{"formula": "tetragonal ordered In₀.₂Al₀.₈Sb", "sg": "I-4m2", "case": "-0.8% biaxial strain in the (001) plane", "xc": "DFT-HSE06", "theoretical minimum direct band gap [eV]": 1.717}
{"formula": "tetragonal V₂LaSi₂C", "sg": "P4/mmm", "xc": "PBEsol+DMFT", "largest lasting magnetic moment of any d shell in the paramagnetic regime [μ_B]": 0.342, "largest unscreened (instantaneous) d-shell local moment [μ_B]": 1.826, "effective mass enhancement": 1.363}